DFT results

trigonal In2GaTeSe2 (P3m1, #156) (ε_[11-20] = -0.8%, uniaxial) was studied in PET-OMAD-S+D3(BJ) (machine-learned potential) (remark: without LO-TO splitting), where its ω_max(Γ) equals 258 cm^-1. tetragonal Ti2W (I4/mmm, #139) ((001)-plane biaxial strain: -3%) was studied in vdW-DF2 (remark: without LO-TO splitting), where its ω_max(Γ) equals 250 cm^-1. Cu3Au-type Ni3Sn ((001)-plane biaxial strain: +1.5%) was studied in r2SCAN meta-GGA (remark: without LO-TO splitting), where its ω_max(Γ) equals 258 cm^-1. Ca4Pt2FeNiN2 (I4/mmm) (+1.6% biaxial strain in the (001) plane) was studied in r2SCAN meta-GGA (remark: without LO-TO splitting), where its ω_max(Γ) equals 850 cm^-1. orthorhombic Y2Mn2CoRuGe4 (C222, #21) was studied in r2SCAN meta-GGA (remark: without LO-TO splitting), where its ω_max(Γ) equals 287 cm^-1. Within vdW-DF-cx, As2SSe2 (R-3m) (-3% biaxial strain in the (0001) plane) (remark: without LO-TO splitting) is found to have an ω_max(Γ) of 274 cm^-1. LiCu3TiTe4 (P-43m) was studied in HSEsol+SOC (remark: without LO-TO splitting), where its ω_max(Γ) equals 317 cm^-1. Within HSE06+D3(BJ), RuNO2F6 (Cmmm) (remark: without LO-TO splitting) is found to have an ω_max(Γ) of 2524 cm^-1.